Computed values

crystal, space group, system, method, remark, result
reactant complex of the gas-phase protolysis Nb((CH3)3CN)(N(CH3)2)3 + CH3OH → Nb((CH3)3CN)(N(CH3)2)2(CH3O) + HN(CH3)2, -, S = 0, r²SCAN-D4//ωB97X-D3(BJ), not checked against measurements, enthalpy at 298 K relative to the separated reactants -30.4 kJ/mol
amorphous indium zinc oxide with an atomic In:Zn ratio of 1:5, -, "O atom (bonded to 4 Zn at 1.93 to 2.04 Å), quenched sample no. 4, free of defects", HSE06 on r²SCAN geometries, such values missed their lab check; a learned potential made the glass, quadrupole coupling C_Q of ¹⁷O -2.37 MHz
reaction Ta(NH3)(Cp)* → Ta(NH3)* + (Cp)* on N-terminated ε-TaN(10-11), -, -, harmonic transition-state theory on optB88-vdW//rev-vdW-DF2, "the same calculation in rev-vdW-DF2 missed its lab check on barriers; the barrier may be far too high, as the path may not begin at the reactant's lowest pose; DFT didn't follow the whole path", "log10 of the forward rate constant in s⁻¹ (200 °C) 1.6; log10 of the forward rate constant in s⁻¹ (300 °C) 4.0; log10 of the forward rate constant in s⁻¹ (400 °C) 5.7; log10 of the backward rate constant in s⁻¹ (300 °C, per site at unit coverages) 8.3"
amorphous GeS2, -, "reaction Ge-S + H2S → Ge-SH + H-S of one molecule with one Ge-S bond, at one 2.22 Å bond picked as typical, with the attacked Ge bonded to 4 S, and the leaving S to 2 Ge at an angle of 106° to the bond, with the molecule beside it, before it reacts", r²SCAN+rVV10, a learned potential made the glass, distance from the attacked Ge to the leaving S 2.22 Å; distance from the attacked Ge to the molecule's S 3.71 Å; distance from the molecule's S to the transferred H 1.35 Å; distance from the leaving S to the transferred H 4.28 Å
amorphous Ga-Zn oxide (Ga:Zn = 2:1), -, "Ga atom (bonded to 4 O; 2.98 Å from the defect) at interstitial H (charge +1; as a hydroxyl; nearest metals Ga at 2.3 Å, Zn at 2.6 Å, Zn at 2.6 Å, Ga at 3.0 Å and Zn at 3.3 Å)", r2SCAN, such values missed their lab check; a learned potential made the glass, quadrupole coupling C_Q of ⁷¹Ga 13.4 MHz; field-gradient asymmetry η 0.47
amorphous InGaZnO4 network, -, "reaction In-O + H2S → In-SH + H-O of one molecule with one In-O bond, at a 2.13 Å In–O bond taken as representative, attacked In coordinated to 6 O, leaving O to 1 Ga and 2 In at angles of 98° and 136° to the bond, FS", r²SCAN+rVV10, a learned potential made the glass; other bonds change too; the molecule falls apart with no barrier, distance from the attacked In to the leaving O 3.54 Å; distance from the attacked In to the molecule's S 2.43 Å; distance from the molecule's S to the transferred H 2.48 Å; distance from the leaving O to the transferred H 0.98 Å
fcc Al Σ9 (221)/[1-10] symmetric tilt GB with Ga substituted for Al, -, "one gallium atom for every 0.48 nm² of grain boundary, elongated normal to it at 0 K with transverse dimensions constrained, 80-site bicrystal of least width 5.6 Å, boundaries separated by 14 Å, strain based on the clean bicrystal's length, positive values tensile", r2SCAN, "not fully relaxed; a rearranged structure's, as it has already given way in part", normal stress (at 20.25% strain) 7.2 GPa; normal stress (at 21% strain) 6.1 GPa
wurtzite GaN, P63mc, "Rh on Ga's site, charge 0, spin 1, about C3v symmetry, nucleus: Ga with 4 N at 1.94 to 1.95 Å, 6.39 Å from the atom with the most spin, mean of 6 alike", DD-PBE0 on HSE06 geometries, -, quadrupole coupling eQVzz/h of ⁶⁹Ga 3.06 MHz; net spin on the atom (in its Voronoi cell) 0.001 electrons
Ge3N4, P63/m, "β-Si3N4-type structure, in shear on (0001) along [-12-10], other stresses relaxed", r2SCAN, not checked against measurements; the crystal gives way abruptly, engineering shear strain at the peak stress 24.9 %
neighbouring pair of Cl_S substitutions in the same S sublayer of a free-standing 2H-MoS2 monolayer, -, -, rev-vdW-DF2, not checked against measurements, formation energy when neutral (from Cl2 gas and α-S) 1.99 eV
magnesia, #225, "Ag replacing Mg (Ag_Mg), charge +2, spin 1/2, about D4h symmetry, nucleus: Mg with 6 O at 2.05 to 2.17 Å, 3.03 Å from the atom with the most spin, mean of 8 alike", PBEsol on HSE06 geometries, "the sign means little, as η is near 1", quadrupole coupling eQVzz/h of ²⁵Mg -1.89 MHz
amorphous phase of In-Ga-Zn-O with 2:3:1 cation stoichiometry, -, "Ga atom (bonded to 4 O at 1.84 to 1.93 Å), quenched sample no. 6, free of defects", r2SCAN, such values missed their lab check; a learned potential made the glass, quadrupole coupling C_Q of ⁷¹Ga 25.2 MHz; field-gradient asymmetry η 0.51